Simulation summary

Mg-for-Sn substitution in a freestanding 1T-phase SnSe2 monolayer | rev-vdW-DF2 (remark: one charge is never the lowest in HSE06 (negative U); such values missed their lab check) | transition level above valence band (+2/+1): -0.24 eV | transition level below conduction band (+2/+1): 0.95 eV | transition level relative to the vacuum level (+2/+1): -6.41 eV | transition level above valence band (+1/0): -0.15 eV | transition level below conduction band (+1/0): 0.86 eV | transition level relative to the vacuum level (+1/0): -6.32 eV
alpha-Si3N4, substitutional Cd impurity at the Si site, on the 6c site with 4 N neighbours at a mean 1.73 Å | DD-RSH-CAM | transition level above valence band (0/-1): 1.58 eV | transition level below conduction band (0/-1): 5.67 eV | transition level above valence band (-1/-2): 2.18 eV | transition level below conduction band (-1/-2): 5.07 eV
Si, F at an interstitial site, in its lowest form at each charge | hybrid DFT (HSE06) | transition level above valence band (+1/-1): 0.81 eV | pressure coefficient of the transition level's height above the valence band (+1/-1): -26 meV/GPa | pressure coefficient of the transition level's depth below the conduction band (+1/-1): 8 meV/GPa
single Cu atom inserted into an organosilicate glass network (SiCOH) with a 2:3 ratio of methyl groups to Si atoms, mean over cells' lowest sites | HSE06 on r2SCAN geometries (remark: not checked against measurements; the glass is a bond-switching model) | transition level above valence band (+2/+1): 0.60 eV | transition level above valence band (+1/-1): 4.85 eV
monoclinic ZrO2 (P2_1/c, no. 14), substitutional P impurity at the O site, on the 4e site with 3 Zr + 1 O neighbours at a mean 2.21 Å | G0W0 from r2SCAN + r2SCAN relaxation energies (remark: an unsure finite-size correction; the host's gap may be too narrow; not converged with the cell's size; not checked against measurements) | transition level above valence band (+5/+3): 2.65 eV
an extra Tl atom in amorphous SiO2, mean over cells' lowest sites | r2SCAN+rVV10 on r2SCAN geometries (remark: not checked against measurements; a learned potential made the glass; a charge between them is left out, as it didn't stay on the guest; inside a band) | transition level above valence band (+3/+1): -1.35 eV
InP, substitutional Ga impurity at the P site, net spin 0 μB at charge +4 and 1 μB at charge +3, in a metastable form at charge +3 | HISS (remark: it has rearranged away from the named sites; one charge is never the lowest (negative U); this method missed its lab check) | transition level above valence band (+4/+3): 0.52 eV | transition level below conduction band (+4/+3): 1.21 eV
diamond-cubic Ge (Fd-3m), Pt on Ge's site, net spin 0 μB at charge 0 and 1 μB at charge -1 | hybrid DFT (HSE06) (remark: the spin is unsure) | transition level above valence band (0/-1): 0.48 eV | transition level below conduction band (0/-1): 0.31 eV; vs experiment: Ge (Fd-3m): defect level above the valence band = 0.04 eV (for Pt, acceptor, first of three levels), defect level below the conduction band = 0.2 eV (for Pt, acceptor)
rhombohedral YOF (R-3m), H on F's site | hybrid DFT (HSE06) (remark: a charge may not be stable; the carriers may be the host's own; the host's gap may be too narrow) | transition level above valence band (0/-1): 6.16 eV | transition level below conduction band (0/-1): 0.47 eV | transition level above valence band (-1/-2): 6.30 eV | transition level below conduction band (-1/-2): 0.32 eV
HfZrO4 (Pc), Co on Hf's site, net spin 5 μB at charge 0 and 4 μB at charge -1 | DFT (r2SCAN) (remark: the same atoms are lower as another defect; the spin is unsure; this method missed its lab check) | transition level above valence band (0/-1): 0.58 eV | transition level below conduction band (0/-1): 3.88 eV
ferroelectric LiNbO3 (R3c), interstitial Cu | DD-RSH-CAM (remark: a lower state may be missing; less sure for a partly filled d or f shell; the guest may have taken a host atom's site; this method missed its lab check) | transition level above valence band (+2/+1): 4.82 eV | transition level below conduction band (+2/+1): 1.48 eV | transition level above valence band (+1/0): 5.25 eV | transition level below conduction band (+1/0): 1.05 eV
zinc-blende Si0.5Ge0.5, F at an interstitial site complexed with O at an interstitial site, an ordered alloy, in its lowest form at each charge | DD-r2SCAN (remark: not checked against measurements) | transition level above valence band (+1/-1): 0.37 eV | pressure coefficient of the transition level's height above the valence band (+1/-1): -23 meV/GPa | pressure coefficient of the transition level's depth below the conduction band (+1/-1): 7 meV/GPa